{"compound": "MgHgS2", "space_group": "Cm", "system": "(010) surface, 10.3 Å film", "method": "r2SCAN", "electron affinity (EA) [eV]": 4.20}
{"compound": "Pb2CdSeTe2(11-20)", "space_group": "P3m1", "system": "6.6 Å slab", "method": "WC", "electron affinity (EA) [eV]": 4.18}
{"compound": "HfSn2S4Se2", "space_group": "C2/m", "system": "isolated sheet, N = 3 layers", "method": "HSE12s", "electron affinity (EA) [eV]": 5.44}
{"compound": "chalcopyrite BeGeN2(110)", "system": "5.9 Å slab", "method": "LDA", "electron affinity (EA) [eV]": 3.99}
{"compound": "Al4N3P", "space_group": "P3m1", "system": "(11-20) surface, 6.5 Å film", "method": "optB88-vdW", "electron affinity (EA) [eV]": 3.55}
{"compound": "SrGeF(11-20)", "space_group": "R-3m", "system": "4.1 Å slab", "method": "r2SCAN", "electron affinity (EA) [eV]": 2.63}
{"compound": "In3AlAs2Sb2(11-20)", "space_group": "P3m1", "system": "10.9 Å slab", "method": "LDA", "electron affinity (EA) [eV]": 4.31}
{"compound": "FrNa2AsS4(100)", "space_group": "I-42m", "system": "10.8 Å slab", "method": "PBEsol", "electron affinity (EA) [eV]": 3.58}
{"compound": "Ba2Ag2AsSb(11-20)", "space_group": "P-6m2", "system": "4.7 Å slab", "method": "HISS", "electron affinity (EA) [eV]": 2.42}
{"compound": "LiSrBi", "space_group": "Pnma", "system": "(100) surface, 12.1 Å film", "method": "HSEsol", "electron affinity (EA) [eV]": 3.12}
{"compound": "Ga2Al2PSb3(010)", "space_group": "Cm", "system": "4.2 Å slab", "method": "PBEsol", "electron affinity (EA) [eV]": 3.76}
{"compound": "GaBN2(11-20)", "space_group": "P3m1", "system": "5.7 Å slab", "method": "AM05", "electron affinity (EA) [eV]": 2.98}
{"compound": "Y2S2Se(100)", "space_group": "Immm", "system": "12.0 Å slab", "method": "HSE06", "electron affinity (EA) [eV]": 2.95}
{"compound": "Ca2NH (calcium nitride hydride)", "space_group": "R-3m", "system": "(11-20) face, 14.1 Å slab", "method": "r²SCAN+rVV10", "electron affinity (EA) [eV]": 1.53}
{"compound": "Ag2GeS3(010)", "space_group": "Cc", "system": "18.1 Å slab", "method": "r2SCAN", "electron affinity (EA) [eV]": 4.74}
{"compound": "TlAsTe2(11-20)", "space_group": "R3m", "system": "6.2 Å slab", "method": "optB88-vdW", "electron affinity (EA) [eV]": 4.08}
{"compound": "Hg2SiTe4", "space_group": "I-42m", "system": "(101) surface, 11.1 Å film", "method": "PBEsol", "electron affinity (EA) [eV]": 3.97}
{"compound": "rocksalt radium oxide(110)", "system": "4.0 Å slab", "method": "N12-SX", "electron affinity (EA) [eV]": 1.04}
{"compound": "LiFeN", "space_group": "Pmn21", "system": "(100) surface, 4.3 Å film", "method": "LDA", "remark": "doubtful", "electron affinity (EA) [eV]": 3.45}
{"compound": "ScAgSe2", "space_group": "P212121", "system": "(100) surface, 4.0 Å film", "method": "HISS+SOC", "electron affinity (EA) [eV]": 3.55}
{"compound": "UO3", "space_group": "P212121", "system": "(100) surface, 7.8 Å film", "method": "PBEsol", "electron affinity (EA) [eV]": 5.70}
{"compound": "GaAl3PSb3", "space_group": "R3m", "system": "(11-20) surface, 6.4 Å film", "method": "r2SCAN", "electron affinity (EA) [eV]": 4.86}
{"compound": "RbHg2InTe4(010)", "space_group": "I222", "system": "4.4 Å slab", "method": "HSE06", "electron affinity (EA) [eV]": 3.01}
{"compound": "Ge4SeSTe2", "system": "isolated sheet", "method": "rMS-RPBEl", "remark": "doubtful", "electron affinity (EA) [eV]": 3.36}